{"formula": "monoclinic Mg2ZrSO3", "sg": "Cm", "xc": "DFT (PBEsol)", "G_VRH [GPa]": 47.26, "modulus of elasticity (Hill average) [GPa]": 122.0, "frequency of the highest optical mode at Γ in the computed cell [cm-1]": 663.6, "ΔH_mix relative to Mg2ZrO4 (C2/m) and Mg2ZrS4 (C2/m) [meV/atom]": 57.26, "isotropic Poisson ratio (VRH)": 0.290, "longitudinal wave velocity of the polycrystalline aggregate [km/s]": 6.734}
{"formula": "trigonal InAl5As3P3", "sg": "P3m1", "xc": "r2SCAN+D3(BJ)", "atomic volume [Å³/atom]": 22}
{"formula": "rhombohedral CoNiGe2Si2", "sg": "R-3m", "xc": "r2SCAN+rVV10", "ΔH_f [eV per atom]": -0.3}
{"formula": "monoclinic CaMg2In2N4 (calcium magnesium indium nitride)", "sg": "Cm", "xc": "DFT (r2SCAN)", "remark": "without LO-TO splitting", "highest optical phonon frequency at Γ [cm-1]": 673}
{"formula": "rhombohedral Hg4CdS5 (mercury cadmium sulfide)", "sg": "R3m", "case": "on the lattice of Hg4ZnS5", "xc": "DFT (r2SCAN)", "mean nearest-neighbour (NN) spacing [Å]": 2.515, "average distance from the Cd site to its 4 nearest neighbors [Å]": 2.507}
{"formula": "TaWMo2As4", "sg": "Amm2", "xc": "PET-OMat-S (machine-learned potential)", "ΔH_f [eV per atom]": -0.2}
{"formula": "Cs2Na2HgAs2", "sg": "R-3m", "xc": "DFT (LDA)", "minimum optical phonon frequency ω_min at the Γ point (imaginary modes negative) [cm-1]": 33.19}
{"formula": "rhombohedral Cd2Zn3Se5 (cadmium zinc selenide)", "sg": "R3m", "case": "on the lattice of Mg2Zn3Se5", "xc": "rSCAN", "calculated direct band gap [eV]": 1.319}
{"formula": "monoclinic BaSrCdSb2 (barium strontium cadmium antimonide)", "sg": "Cm", "xc": "SevenNet-0 (machine-learned potential)", "remark": "doubtful: it relaxed to a cell whose proportions differ from the given one's by over 8%", "isotropic aggregate V_S [km/s]": 1.340, "Debye temperature derived from elastic moduli [K]": 133.6}
{"formula": "rhombohedral NaScBi2O6 (sodium scandium bismuth oxide)", "sg": "R3", "case": "+1.5% biaxial strain in the (0001) plane", "xc": "r2SCAN+D3(BJ)", "minimum optical phonon frequency ω_min at the Γ point (imaginary modes negative) [cm-1]": 111.2}
{"formula": "Na2InYI6", "sg": "R3", "xc": "DFT (r2SCAN)", "remark": "doubtful", "direction-averaged hole mass m_h (harmonic mean) [m₀]": 3.387}
{"formula": "tetragonal Pd5AgSi (palladium silver silicide)", "sg": "P4/mmm", "xc": "MS-PBEl", "near-Fermi-level density of states (DOS, window half-width ≈ 0.2 eV) [states/eV per atom]": 0.473}
{"formula": "orthorhombic YAuSSe", "sg": "Cmm2", "xc": "hybrid DFT (HSE06)", "calculated direct band gap [eV]": 1.205}
{"formula": "MgZn3Ge2O8", "sg": "R-3m", "xc": "hybrid DFT (HSE06)", "atomic volume [Å³/atom]": 10}
{"formula": "CaAg2GeS4", "sg": "I222", "xc": "DFT (r2SCAN)", "minimum optical phonon frequency ω_min at the Γ point (imaginary modes negative) [cm-1]": 51.80}
{"formula": "rhombohedral Hf-V-Mn compound Hf2V3Mn", "sg": "R-3m", "xc": "DFT (PBEsol)", "near-Fermi-level density of states (DOS, window half-width ≈ 0.2 eV) [states/eV per atom]": 1.225, "G_VRH [GPa]": 46.99, "modulus of elasticity (Hill average) [GPa]": 129.5, "elastic stiffness c11 [GPa]": 236.3, "elastic stiffness c12 [GPa]": 136.6, "elastic stiffness c13 [GPa]": 149.0}
{"formula": "tetragonal In4NPAs2", "sg": "P-4m2", "xc": "GFN1-xTB (tight binding)", "minimum optical phonon frequency ω_min at the Γ point (imaginary modes negative) [cm-1]": 15.52}
{"formula": "Na2HgTe2", "sg": "I4/mmm", "xc": "GW (G0W0@PBEsol)", "calculated direct band gap [eV]": 2.505, "median photon energy of the optical transitions [eV]": 5.588}
{"formula": "orthorhombic GeSiO4", "sg": "Cmmm", "xc": "rigid-ion Morse (force field)", "atomic volume [Å³/atom]": 9}
{"formula": "trigonal SnGe2STe2", "sg": "P3m1", "case": "at 1 GPa", "xc": "DFT (r2SCAN)", "remark": "without LO-TO splitting", "highest optical phonon frequency at Γ [cm-1]": 220}
{"formula": "tetragonal Cr-Fe-Co-Al compound Cr2FeCoAl8", "sg": "I4/mmm", "xc": "DFT (PBEsol)", "remark": "not the ground state; without LO-TO splitting", "highest optical phonon frequency at Γ [cm-1]": 419}
{"formula": "tetragonal Ti-Ag-Al compound Ti4AgAl5", "sg": "P4/mmm", "xc": "PET-OMat-S (machine-learned potential)", "ΔH_f [eV per atom]": -0.4}
{"formula": "Pb3ZnSTe3", "sg": "R3m", "xc": "DFT (PBEsol)", "G_VRH [GPa]": 13.09, "modulus of elasticity (Hill average) [GPa]": 36.23, "elastic stiffness c11 [GPa]": 66.11, "elastic stiffness c12 [GPa]": 47.87, "elastic stiffness c13 [GPa]": 41.48, "elastic stiffness c33 [GPa]": 74.20}
{"formula": "InGa4As2Sb3", "sg": "Imm2", "case": "+1% biaxial strain in the (001) plane", "xc": "MACE-MPA-0+D3(BJ) (machine-learned potential)", "E(ε) − E(0) [meV/atom]": 1.031, "direction-averaged in-plane stress σ_ip (positive for tension) [GPa]": 0.599}